When zinc- and hafnium-codoped wurtzite Al0.67Sc0.33N, with 8.33% and 8.33% of cation sites occupied, respectively (stress-free, Al24Sc16Hf4Zn4N48 SQS supercell, one configuration, monodomain) is calculated with r²SCAN (remark: not checked against measurements), the piezoelectric tensor element e31 is -0.71 C m⁻², the piezoelectric tensor element e15 is -0.20 C m⁻² and the piezoelectric stress constant e31,f of a clamped thin film is -3.08 C m⁻².
We ran r²SCAN on polar orthorhombic ZrO2 (space group 29) with cation-site Al at 6.25% and compensating O vacancies on 1.56% of the O sublattice ((001)-oriented film, ε = -2% (biaxial), one Zr30Al2O63 special quasirandom structure, monodomain, x1 along the long cell axis, x3 along P referenced to fluorite) (remark: not checked against measurements) and found that its piezoelectric tensor element e31 is -1.14 C m⁻², its piezoelectric tensor element e32 is -2.05 C m⁻², its piezoelectric tensor element e15 is -0.22 C m⁻² and its piezoelectric tensor element e24 is 1.07 C m⁻².
When GaN (wurtzite), B content 12.5% of cation sites (stress-free, Ga42B6N48 SQS supercell, one configuration, monodomain) is calculated with PBEsol (remark: not checked against measurements), the piezoelectric tensor element e31 is -0.34 C m⁻², the piezoelectric tensor element e15 is -0.21 C m⁻² and the piezoelectric stress constant e31,f of a clamped thin film is -0.45 C m⁻².
We ran HSE06 on wurtzite Al0.67Sc0.33N with Zn on 8.33% of the cation sites and Ti on 8.33% of the cation sites (stress-free, one quasi-random Al24Sc16Ti4Zn4N48 cell, single domain) (remark: not checked against measurements) and found that its piezoelectric tensor element e31 is -0.66 C m⁻², its piezoelectric tensor element e15 is -0.18 C m⁻² and its piezoelectric stress constant e31,f of a clamped thin film is -3.03 C m⁻².
We ran r²SCAN on Al0.75Sc0.25N (wurtzite), Ti content 12.5% of cation sites, compensating cation vacancies 4.17% of cation sites (stress-free, Al28Sc12Ti6N48 SQS supercell, one configuration, monodomain) (remark: not checked against measurements) and found that its piezoelectric tensor element e31 is -0.59 C m⁻², its piezoelectric tensor element e15 is -0.15 C m⁻² and its piezoelectric stress constant e31,f of a clamped thin film is -3.56 C m⁻².
When AlN (wurtzite), Sc content 41.7% of cation sites (stress-free, Al28Sc20N48 SQS supercell, one configuration, monodomain) is calculated with LDA, the piezoelectric tensor element e31 is -0.90 C m⁻², the piezoelectric tensor element e15 is -0.20 C m⁻² and the piezoelectric stress constant e31,f of a clamped thin film is -4.72 C m⁻².
We ran LDA on polar orthorhombic ZrO2 (space group 29) with cation-site In at 6.25% and compensating O vacancies on 1.56% of the O sublattice ((001)-oriented film, ε = -2% (biaxial), one Zr30In2O63 special quasirandom structure, monodomain, x1 along the long cell axis, x3 along P referenced to fluorite) (remark: not checked against measurements) and found that its piezoelectric tensor element e31 is -0.42 C m⁻², its piezoelectric tensor element e32 is -1.65 C m⁻², its piezoelectric tensor element e15 is 0.09 C m⁻² and its piezoelectric tensor element e24 is 0.89 C m⁻².
When polar orthorhombic ZrO2 (space group 29) with cation-site Er at 6.25% and compensating O vacancies on 1.56% of the O sublattice ((001)-oriented film, ε = -2% (biaxial), one Zr30Er2O63 special quasirandom structure, monodomain, x1 along the long cell axis, x3 along P referenced to fluorite) is calculated with r²SCAN (remark: not checked against measurements), the piezoelectric tensor element e31 is -0.54 C m⁻², the piezoelectric tensor element e32 is -1.84 C m⁻², the piezoelectric tensor element e15 is 0.00 C m⁻² and the piezoelectric tensor element e24 is 0.84 C m⁻².
When AlN (wurtzite), Sc content 41.7% of cation sites (single-domain (0001) epitaxial film, +2% biaxial strain, alloy modeled by one Al28Sc20N48 SQS) is calculated with r²SCAN (remark: not checked against measurements), the piezoelectric tensor element e31 is -0.78 C m⁻², the piezoelectric tensor element e15 is -0.09 C m⁻² and the piezoelectric stress constant e31,f of a clamped thin film is -4.64 C m⁻².
We ran PBEsol on polar orthorhombic (Pca21) HfO2 (ε_biax = +3%, (101) film, monodomain, axes: 1 long, 3 along P (P = 0 in fluorite)) (remark: not checked against measurements) and found that its piezoelectric tensor element e31 is -3.82 C m⁻², its piezoelectric tensor element e32 is -2.22 C m⁻², its piezoelectric tensor element e15 is -0.57 C m⁻² and its piezoelectric tensor element e24 is 0.68 C m⁻².
When Hf0.5Zr0.5O2 (polar orthorhombic, Pca2_1) co-doped with Y on 12.5% and Ge on 6.25% of cation sites, with charge-compensating vacancies on 3.12% of the O sublattice (unstressed, one Hf13Zr13Y4Ge2O62 special quasi-random structure, single-domain, long axis labelled 1, positive 3 along the polarization relative to the fluorite parent phase) is calculated with HSE06 (remark: not checked against measurements), the piezoelectric tensor element e31 is -1.13 C m⁻², the piezoelectric tensor element e32 is -0.94 C m⁻², the piezoelectric tensor element e15 is 0.00 C m⁻² and the piezoelectric tensor element e24 is 0.64 C m⁻².
We ran LDA on AlN (wurtzite), Sb content 33.3% of cation sites (stress-free, Al32Sb16N48 SQS supercell, one configuration, monodomain) (remark: not checked against measurements; the gap is narrow, which makes responses unsure) and found that its piezoelectric tensor element e31 is 0.22 C m⁻², its piezoelectric tensor element e15 is 0.06 C m⁻² and its piezoelectric stress constant e31,f of a clamped thin film is -0.20 C m⁻².
We ran LDA on HfO2 (polar orthorhombic, Pca2_1) co-doped with La on 12.5% and Ti on 6.25% of cation sites, with charge-compensating vacancies on 3.12% of the O sublattice (unstressed, one Hf26La4Ti2O62 special quasi-random structure, single-domain, long axis labelled 1, positive 3 along the polarization relative to the fluorite parent phase) (remark: not checked against measurements; the polar phase is strongly distorted) and found that its piezoelectric tensor element e31 is 0.51 C m⁻², its piezoelectric tensor element e32 is -0.92 C m⁻², its piezoelectric tensor element e15 is 0.20 C m⁻² and its piezoelectric tensor element e24 is 0.57 C m⁻².
When GaN (wurtzite), Sb content 4.17% of cation sites (stress-free, Ga46Sb2N48 SQS supercell, one configuration, monodomain) is calculated with HSE06 (remark: not checked against measurements), the piezoelectric tensor element e31 is -0.35 C m⁻², the piezoelectric tensor element e15 is -0.26 C m⁻² and the piezoelectric stress constant e31,f of a clamped thin film is -0.44 C m⁻².
When calcium- and silicon-codoped wurtzite GaN, with 16.7% and 16.7% of cation sites occupied, respectively (stress-free, Ga32Ca8Si8N48 SQS supercell, one configuration, monodomain) is calculated with r²SCAN+rVV10 (remark: not checked against measurements), the piezoelectric tensor element e31 is -0.47 C m⁻², the piezoelectric tensor element e15 is -0.32 C m⁻² and the piezoelectric stress constant e31,f of a clamped thin film is -0.73 C m⁻².
When polar orthorhombic (Pca21) Hf0.5Zr0.5O2 with Ga on 6.25% of the cation sites and compensating vacancies on 1.56% of the O sites ((111) film at +2% biaxial strain, one quasi-random Hf15Zr15Ga2O63 cell, single domain, axis 1 the long one and 3 along the polarization as counted from fluorite) is calculated with r²SCAN+rVV10 (remark: not checked against measurements), the piezoelectric tensor element e31 is -2.74 C m⁻², the piezoelectric tensor element e32 is -2.10 C m⁻², the piezoelectric tensor element e15 is -0.45 C m⁻² and the piezoelectric tensor element e24 is 0.78 C m⁻².
We ran PBEsol on Mo-doped polar orthorhombic (Pca2_1) Hf0.5Zr0.5O2 with Mo on 12.5% of the cation sites and compensating vacancies on 6.25% of the cation sites (unstressed, one Zr14Hf12Mo4O64 special quasi-random structure, single-domain, long axis labelled 1, positive 3 along the polarization relative to the fluorite parent phase) (remark: not checked against measurements) and found that its piezoelectric tensor element e31 is -1.85 C m⁻², its piezoelectric tensor element e32 is -0.94 C m⁻², its piezoelectric tensor element e15 is -0.19 C m⁻² and its piezoelectric tensor element e24 is 0.31 C m⁻².
We ran HSE06 on ZnS (wurtzite), Ca content 16.7% of cation sites (stress-free, Zn40Ca8S48 SQS supercell, one configuration, monodomain) (remark: not checked against measurements) and found that its piezoelectric tensor element e31 is -0.20 C m⁻², its piezoelectric tensor element e15 is -0.13 C m⁻² and its piezoelectric stress constant e31,f of a clamped thin film is -0.51 C m⁻².
When polar orthorhombic (Pca21) ZrO2 with Ca on 3.12% of the cation sites and compensating vacancies on 1.56% of the O sites ((001) film at -3% biaxial strain, one quasi-random Zr31CaO63 cell, single domain, axis 1 the long one and 3 along the polarization as counted from fluorite) is calculated with r²SCAN+rVV10 (remark: not checked against measurements), the piezoelectric tensor element e31 is -0.23 C m⁻², the piezoelectric tensor element e32 is -2.27 C m⁻², the piezoelectric tensor element e15 is 0.06 C m⁻² and the piezoelectric tensor element e24 is 0.85 C m⁻².
We ran r²SCAN+rVV10 on wurtzite GaN with Ca on 16.7% of the cation sites and Si on 16.7% of the cation sites ((0001) film at -2% biaxial strain, one quasi-random Ga32Ca8Si8N48 cell, single domain) (remark: not checked against measurements) and found that its piezoelectric tensor element e31 is -0.65 C m⁻², its piezoelectric tensor element e15 is -0.46 C m⁻² and its piezoelectric stress constant e31,f of a clamped thin film is -0.77 C m⁻².
We ran r²SCAN+rVV10 on GaN (wurtzite), B content 16.7% of cation sites (single-domain (0001) epitaxial film, -1% biaxial strain, alloy modeled by one Ga40B8N48 SQS) (remark: not checked against measurements) and found that its piezoelectric tensor element e31 is -0.50 C m⁻², its piezoelectric tensor element e15 is -0.29 C m⁻² and its piezoelectric stress constant e31,f of a clamped thin film is -0.49 C m⁻².
We ran LDA on lithium- and titanium-codoped wurtzite GaN, with 12.5% and 25% of cation sites occupied, respectively (stress-free, Ga30Ti12Li6N48 SQS supercell, one configuration, monodomain) (remark: not checked against measurements) and found that its piezoelectric tensor element e31 is -0.44 C m⁻², its piezoelectric tensor element e15 is -0.17 C m⁻² and its piezoelectric stress constant e31,f of a clamped thin film is -1.17 C m⁻².
When Si-doped Pca21 ZrO2, 12.5% of cation sites, with (100)-layered dopants occupying adjacent cation planes in sequence (σ = 0, Zr28Si4O64 simulation cell, monodomain, direction 1 = longest axis, direction 3 = +P defined from the fluorite structure) is calculated with LDA (remark: not checked against measurements), the piezoelectric tensor element e31 is 0.61 C m⁻², the piezoelectric tensor element e32 is -1.74 C m⁻², the piezoelectric tensor element e15 is 0.14 C m⁻² and the piezoelectric tensor element e24 is 1.15 C m⁻².
We ran LDA on Pca2₁ ZrO2 with 12.5% Ga on cation sites and 6.25% F on anion sites (unstressed, one Zr28Ga4O60F4 special quasi-random structure, single-domain, long axis labelled 1, positive 3 along the polarization relative to the fluorite parent phase) (remark: not checked against measurements) and found that its piezoelectric tensor element e31 is -1.72 C m⁻², its piezoelectric tensor element e32 is -2.70 C m⁻², its piezoelectric tensor element e15 is -0.08 C m⁻² and its piezoelectric tensor element e24 is 0.97 C m⁻².
We ran r²SCAN+rVV10 on polar orthorhombic Hf0.5Zr0.5O2 (space group 29) with cation-site Cd at 9.38% and compensating O vacancies on 4.69% of the O sublattice (unstressed, one Zr15Hf14Cd3O61 special quasi-random structure, single-domain, long axis labelled 1, positive 3 along the polarization relative to the fluorite parent phase) (remark: not checked against measurements; the polar phase is strongly distorted; a more distorted form of the stress-free polar phase is lower) and found that its piezoelectric tensor element e31 is 0.25 C m⁻², its piezoelectric tensor element e32 is -0.62 C m⁻², its piezoelectric tensor element e15 is 0.47 C m⁻² and its piezoelectric tensor element e24 is 1.31 C m⁻².
When polar orthorhombic (Pca21) Hf0.5Zr0.5O2 with Sm on 12.5% of the cation sites and compensating vacancies on 3.12% of the O sites (stress-free, one quasi-random Hf14Zr14Sm4O62 cell, single domain, axis 1 the long one and 3 along the polarization as counted from fluorite) is calculated with PBEsol (remark: not checked against measurements; the polar phase is strongly distorted), the piezoelectric tensor element e31 is 0.31 C m⁻², the piezoelectric tensor element e32 is -0.42 C m⁻², the piezoelectric tensor element e15 is 0.28 C m⁻² and the piezoelectric tensor element e24 is 0.89 C m⁻².
We ran r²SCAN on polar orthorhombic (Pca21) HfO2 with Te on 12.5% of the cation sites (stress-free, one quasi-random Hf28Te4O64 cell, single domain, axis 1 the long one and 3 along the polarization as counted from fluorite) (remark: not checked against measurements) and found that its piezoelectric tensor element e31 is -1.74 C m⁻², its piezoelectric tensor element e32 is -1.04 C m⁻², its piezoelectric tensor element e15 is -0.50 C m⁻² and its piezoelectric tensor element e24 is 0.63 C m⁻².
We ran HSE06 on polar orthorhombic (Pca21) ZrO2 with Sc on 12.5% of the cation sites and compensating vacancies on 3.12% of the O sites (stress-free, one quasi-random Zr28Sc4O62 cell, single domain, axis 1 the long one and 3 along the polarization as counted from fluorite) (remark: not checked against measurements; the polar phase is strongly distorted) and found that its piezoelectric tensor element e31 is -0.01 C m⁻², its piezoelectric tensor element e32 is -1.34 C m⁻², its piezoelectric tensor element e15 is -0.03 C m⁻² and its piezoelectric tensor element e24 is 0.66 C m⁻².
When Hf0.5Zr0.5O2:Ge (polar orthorhombic, Pca2_1) with Ge on 6.25% of cation sites and 3.12% of O sites vacant, the vacancies uncompensated (unstressed, one Hf15Zr15Ge2O62 special quasi-random structure, single-domain, long axis labelled 1, positive 3 along the polarization relative to the fluorite parent phase) is calculated with LDA (remark: not checked against measurements), the piezoelectric tensor element e31 is -2.06 C m⁻², the piezoelectric tensor element e32 is -2.12 C m⁻², the piezoelectric tensor element e15 is -0.62 C m⁻² and the piezoelectric tensor element e24 is 0.60 C m⁻².
When wurtzite GaN with B on 8.33% of the cation sites ((0001) film at -3% biaxial strain, one quasi-random Ga44B4N48 cell, single domain) is calculated with LDA (remark: not checked against measurements), the piezoelectric tensor element e31 is -0.74 C m⁻², the piezoelectric tensor element e15 is -0.47 C m⁻² and the piezoelectric stress constant e31,f of a clamped thin film is -0.81 C m⁻².
When polar orthorhombic ZrO2 (space group 29) with cation-site Gd at 18.8% and compensating O vacancies on 4.69% of the O sublattice (unstressed, one Zr26Gd6O61 special quasi-random structure, single-domain, long axis labelled 1, positive 3 along the polarization relative to the fluorite parent phase) is calculated with PBEsol (remark: not checked against measurements; the polar phase is strongly distorted; a more distorted form of the stress-free polar phase is lower; linear only in small strains), the piezoelectric tensor element e31 is 0.40 C m⁻², the piezoelectric tensor element e32 is -0.28 C m⁻², the piezoelectric tensor element e15 is 0.19 C m⁻² and the piezoelectric tensor element e24 is 0.80 C m⁻².
When ZrO2:Ge (polar orthorhombic, Pca2_1) with Ge on 6.25% of cation sites and 3.12% of O sites vacant, the vacancies uncompensated (unstressed, one Zr30Ge2O62 special quasi-random structure, single-domain, long axis labelled 1, positive 3 along the polarization relative to the fluorite parent phase) is calculated with PBEsol (remark: not checked against measurements), the piezoelectric tensor element e31 is -2.01 C m⁻², the piezoelectric tensor element e32 is -2.24 C m⁻², the piezoelectric tensor element e15 is -0.63 C m⁻² and the piezoelectric tensor element e24 is 0.68 C m⁻².